Simulation summary

crystal, symmetry, method, result
trigonal Mn2 Sb2 Yb1, "P-3m1, #164", r2SCAN+rVV10, mean Bader atomic volume of ytterbium 17.8 Å³; mean Bader atomic volume of manganese 16.5 Å³; mean Bader atomic volume of antimony 37.4 Å³
Zr8Ge2C3N3, P-3m1, r2SCAN meta-GGA, mean Bader atomic volume of zirconium 12.6 Å³; mean Bader atomic volume of germanium 23.9 Å³; mean Bader atomic volume of carbon 14.3 Å³; mean Bader atomic volume of nitrogen 12.9 Å³
orthorhombic Fe2 Ge1 Ru1, "Pmmm, #47", r2SCAN meta-GGA, mean Bader atomic volume of iron 11.1 Å³; mean Bader atomic volume of ruthenium 15.8 Å³; mean Bader atomic volume of germanium 13.2 Å³
Mg2Ir2In, Immm, r2SCAN meta-GGA, mean Bader atomic volume of magnesium 5.9 Å³; mean Bader atomic volume of iridium 29.5 Å³; mean Bader atomic volume of indium 19.4 Å³
orthorhombic F10 Sn3 Zr1, "Cmcm, #63", r2SCAN meta-GGA, mean Bader atomic volume of zirconium 9.4 Å³; mean Bader atomic volume of tin 20.6 Å³; mean Bader atomic volume of fluorine 13.7 Å³
trigonal Am1 Ce2 O6, "P-3m1, #164", r2SCAN meta-GGA, mean Bader atomic volume of cerium 14.9 Å³; mean Bader atomic volume of americium 15.2 Å³; mean Bader atomic volume of oxygen 12.4 Å³
monoclinic O6 Sr2 Ta1 Y1, "C2/m, #12", r2SCAN meta-GGA, mean Bader atomic volume of strontium 16.8 Å³; mean Bader atomic volume of yttrium 11.9 Å³; mean Bader atomic volume of tantalum 8.9 Å³; mean Bader atomic volume of oxygen 14.5 Å³
hexagonal Cu1 Mg3 Pt1 Rh1 Y3, "P-6, #174", r2SCAN meta-GGA, mean Bader atomic volume of yttrium 16.8 Å³; mean Bader atomic volume of magnesium 8.0 Å³; mean Bader atomic volume of rhodium 37.2 Å³; mean Bader atomic volume of platinum 38.3 Å³; mean Bader atomic volume of copper 38.5 Å³